DFT results

With r²SCAN, we obtain for monoclinic NbP2 (space group C2/m) (-1% (001) biaxial strain) a min. optical phonon freq. at Γ (imag. as negative) of 175.8 cm-1.